Within scalar-relativistic ωB97M-V, a free pair of neutral gallium and yttrium atoms (lowest electronic state found, relative to the separate atoms) (remark: not checked against measurements) is found to have an interaction energy (2.2 Å apart) of 0.623 eV and an interaction energy (2.4 Å apart) of -0.540 eV. Within detailed balance with unit sticking on RPBE//rev-vdW-DF2, AlH2Cl/Al3Ta(110) (Al-terminated) (remark: the same calculation in rev-vdW-DF2 missed its lab check on binding energies) is found to have a log10 of the desorption rate constant in s⁻¹ (200 °C) of 0.5, a log10 of the desorption rate constant in s⁻¹ (300 °C) of 3.4 and a log10 of the desorption rate constant in s⁻¹ (400 °C) of 5.4. Within rev-vdW-DF2, the band of the Si-O stretch of OH bonded to Si (mixed with the motion of the slab's own bonds; bend of OH bonded to Si; one mode per cell) at the reacting site after the step O-H* + O-SiCl3* → (O)2SiCl2* + HCl (earlier: SiCl4 binds at O-H and loses Cl as HCl) on OH-terminated amorphous SiO2 (4.1 OH nm⁻²) (1.5 nm² cell) (remark: one small patch, and a learned potential made the glass; the product may have lower forms) is found to have a mean length of the stretching bonds of 1.613 Å. A surface Zn atom (bonded to 3 O, and to Cl of the adsorbate; 1.6 Å below the adsorbate-free surface's top heavy atom) beside intact adsorbed AlMe2Cl on clean amorphous InGaZnO4 (coverage 0.86 per nm²) was studied in r2SCAN ΔSCF on r2SCAN+rVV10 geometries (remark: its lab check passed, but had no case like this; one small patch, and a learned potential made the glass; at best metastable, as a reacted form is lower), where its core-level Zn 2p3/2 binding-energy shift (relative to the substrate's own line) equals 0.36 eV, its initial-state part of the Zn 2p3/2 shift (relative to the substrate's own line) equals 0.28 eV and its final-state (screening) part of the Zn 2p3/2 shift (relative to the substrate's own line) equals 0.08 eV. Hf(NEtMe)4 adsorbed on amorphous Al2O3 with 7.2 OH per nm² (coverage 0.45 per nm², intact) was studied in HSE06-D3//r2SCAN+rVV10 (remark: not checked against measurements; one small patch, and a learned potential made the glass; the surface is metastable, as it has a lower form; at best metastable, as a reacted form is lower in r2SCAN+rVV10), where its adsorption energy (negative if bound) equals -1.91 eV. Within RPBE on r2SCAN+rVV10 geometries, Pt single atom + V_S(top) in free-standing 1T-SnS2 monolayer (remark: not checked against measurements; from below, a trap on the path costs more to leave) is found to have a barrier to pass through the sheet from where it lands (from above) of 1.87 eV and a barrier to pass through the sheet from where it lands (from below) of 1.69 eV. Within r2SCAN ΔSCF, the zinc-bismuth pair (Zn_Si–Bi_Si) in silicon (charge -1, atom: Bi with 3 Si at 2.62 Å and 1 Zn at 2.65 Å, part of the defect) (remark: such values missed their lab check, which had only other elements; one k-point can split like atoms by about 0.3 eV; the frozen core may make Bi's shifts too large) is found to have a core-level Bi 4f binding-energy shift (relative to Bi on Si's site at charge +1) of -1.09 eV, an initial-state part of the Bi 4f shift (relative to Bi on Si's site at charge +1) of -1.09 eV and a final-state (screening) part of the Bi 4f shift (relative to Bi on Si's site at charge +1) of 0.00 eV. Cu at the Σ5 (210)[001] symmetric tilt grain boundary in fcc Ir (one solute atom per 0.83 nm²) was studied in r²SCAN (remark: not checked against measurements; the fracture surfaces are metastable), where its free-surface segregation energy from a substitutional site in bulk Ir (negative if bound) (solute at its most stable site on either fracture surface) equals -1.31 eV. diffusion of B in bulk bcc Mo was studied in r²SCAN (remark: this method missed its lab check), where its energy of the substitutional B above the most stable state of B there equals 0.35 eV and its energy of the interstitial B above the most stable state of B there equals 0.00 eV. A chlorine dopant on a silicon site (Cl_Si) in titanium disilicide (space group Fddd) (with a the shortest axis and c the longest) was studied in PBEsol + defect scattering theory (remark: not checked against measurements), where its residual resistivity in the dilute limit (averaged over directions) equals 9.30 μΩ cm per at.%. Within TASK, H interstitial near the Si3N4–Si(001) interface (4.3 Å into the amorphous Si3N4 from interface 2, bonded to 1 N at charge +1, bonded to 1 Si at charge -1) (remark: one site in one model; the same calculation in HSE06 missed its lab check) is found to have an effective correlation energy U (charge 0) of -3.69 eV. Within r2SCAN + harmonic transition-state theory, N_i migration in palladium silicide (space group P-62m) (in the slowest direction, within the (001) plane) (remark: not checked against measurements; one saddle of the network is mostly a move of host atoms, with an assumed prefactor) is found to have a log10 of the diffusivity in m²/s (100 °C) of -30.5, a log10 of the diffusivity in m²/s (400 °C) of -20.0, a log10 of the diffusivity in m²/s (800 °C) of -15.1, an activation energy of diffusion (Arrhenius slope at 400 °C) of 1.74 eV and a log10 of the diffusion prefactor D0 in m²/s (400 °C) of -6.9. cyclo[CH(SiCl3)CHCHCHCH](ads) on RhSi(011) (Si-terminated, MnP prototype, b < a < c) was studied in optB88-vdW//rev-vdW-DF2 (remark: the same calculation in rev-vdW-DF2 missed its lab check), where its adsorption energy (negative if bound) equals -1.76 eV and its formation energy (against HCl(g), SiH4(g), CH4(g) and H2(g)) equals 1.56 eV. Within HSE06 ΔSCF on r2SCAN+rVV10 geometries, a surface Zr atom (bonded to 6 O, and to N of the adsorbate; 0.8 Å below the adsorbate-free surface's top heavy atom) beside intact adsorbed SiMe3(NMe2) on clean (-111)-oriented monoclinic ZrO2 surface (coverage 0.75 per nm²) (remark: its lab check passed, but had no case like this; its calibration, in a metal, may not carry over; less sure for a transition metal in a compound) is found to have a core-level Zr 3d5/2 binding energy (from the vacuum level of the adsorbate-free surface, calibrated to one measured line) of 186.65 eV. Within ωB97M-V//ωB97X-D3(BJ), loss of a neutral Hf atom from gaseous HfH⁺ to give H⁺ (remark: not checked against measurements; includes a large, rough spin-orbit shift; spin-contaminated; an atom's spin-orbit lowering may be too small) is found to have a dissociation energy at 0 K of 9.44 eV. Within PBEsol on rescaled r2SCAN geometries (VASP), Sc substituting for C at an intrinsic stacking fault (ISF) on (111) in carbon (space group Fd-3m) (charge -1, relative to its site in the bulk) (remark: not checked against measurements) is found to have a site energy (0.3 Å from the fault's middle, in hexagonal stacking) of -0.937 eV and a site energy (1.8 Å from the fault's middle, in hexagonal stacking) of 0.044 eV.